First-principles data

W6Mo(10-10) [R-3m] by r²SCAN+D4 => surface energy γ 3.9 J m-2
Ta2NbRu3 [Pmma] by DFT (r2SCAN) => bulk modulus 262 GPa
LaB2C2 [P4/mbm] by DFT (r2SCAN) => reflectance contrast between polarisations at 633 nm 3 points, average interband ε_2 from 800 to 2500 nm 4.0, volume-normalized absorption cross-section of a small spherical particle in water, averaged over λ = 700–1350 nm 19.6 μm² per μm³, volume-normalized absorption cross-section of a small spherical particle in water, averaged over λ = 400–700 nm 15.8 μm² per μm³
Sc10O6Se9(11-1) [C2/m] by r²SCAN+rVV10 => surface energy γ 0.8 J m-2
HgTe [P-3m1] by r²SCAN+rVV10 => calculated band gap 0.0 eV; vs experiment: HgTe (F-43m): band gap = 0.0 eV (300 K)
Bi3Ir8Sb5Se5S3 [R3] by Meep, on r²SCAN with the gap of HSE06 => wire-grid polarizer extinction ratio at 365 nm 63.1 dB, 365 nm transmittance as a wire-grid polarizer 58 %
benitoite-type BaSi4O9(11-22) by DFT (r2SCAN) => surface energy γ 1.2 J m-2
V2WO8 [Pmmn] by r²SCAN+rVV10 => volume per atom 13 Å^3/atom
ScOI [C2/m], temperature: 300 by Boltzmann equation in r²SCAN+rVV10 => r2SCAN BTE lattice thermal conductivity at 300 K, averaged over x, y and z 3.94 W/m·K, κ_lat along the lowest-conductivity axis (T = 300 K, BTE, r²SCAN) 0.74 W/m·K, r2SCAN+rVV10 anisotropy ratio (max/min) of the lattice thermal conductivity at 300 K 9.3, mode-averaged phonon linewidth normalized by frequency at 300 K in r2SCAN with van der Waals corrections 1.9 %, proportion of κ_L due to wave-like phonon tunnelling at 300 K (Boltzmann equation, r2SCAN) 5.00 %
MgPt2Be2 [P42/mnm] by DFT-PBEsol => formation energy per atom -0.8 eV atom⁻¹
Rh5Si3 [Pbam] by DFT (r2SCAN) => bulk modulus 209 GPa
Y2Au6Cd(211) [Immm] by DFT (r2SCAN) => surface energy γ 1.0 J m-2